Computed values

Task: estimate the DFT (PBEsol) result for Cu on Zn's site in wurtzite ZnO (P63mc) (charge +1, 2 unpaired electrons) (remark: its small supercell probably lowers the symmetry; from a small supercell, whose images affect the defect strongly; sensitive to a small gap between the defect's levels).
Answer: stretching force constant between Cu and O (the 2 nearest O) 5.4 eV/Å², stretching force constant between Cu and O (the 3rd nearest O) 4.8 eV/Å² and stretching force constant between Cu and O (the 4th nearest O) 4.5 eV/Å²